Computed values

At the r²SCAN+rVV10 level, the band of the antisymmetric C-H stretch of CH3 bonded to Si (6 modes per cell) at the reacting site before the step O-SiMe3* + Sn(NMe2)4 → O-Sn(NMe2)3* + SiMe3(NMe2) (earlier: SiMe3(NMe2) binds at O-H and loses NMe2 as HNMe2) on OH-terminated α-cristobalite SiO2(101) with 4.9 single Si-OH groups per nm² (cell area 1.6 nm²) (remark: such values missed their lab check in r2SCAN+rVV10) shows a lower end of the band's harmonic frequency range of 3089 cm⁻¹, a position of the band's highest-lying mode in the harmonic approximation of 3098 cm⁻¹, a harmonic frequency ω seen with the IR field perpendicular to the surface plane of 3097 cm⁻¹ and a harmonic wavenumber ν̃ probed by an in-plane electric field of 3091 cm⁻¹.

According to r²SCAN+rVV10, the band of the antisymmetric deformation of CH3 bonded to N (the higher in wavenumber of 2 such; 2 modes per cell) at the reacting site after the step SiMe3(NMe2) → SiMe3* + NMe2* on bare Rh(111) (1.0 nm² cell) (remark: such values missed their lab check in r2SCAN+rVV10; the product may have lower forms) has a lower end of the band's harmonic frequency range of 1456 cm⁻¹ and a position of the band's highest-lying mode in the harmonic approximation of 1473 cm⁻¹.

At the r²SCAN+rVV10 level, the band of the C-H stretch of CH bonded to two C (2 modes per cell) at the reacting site after the step aniline → NHPh* + H* (aniline dissociates at a bond to H) on bare Co(0001) (0.8 nm² cell) (remark: such values missed their lab check in r2SCAN+rVV10; the product may have lower forms) shows a lower end of the band's harmonic frequency range of 3056 cm⁻¹ and a position of the band's highest-lying mode in the harmonic approximation of 3082 cm⁻¹.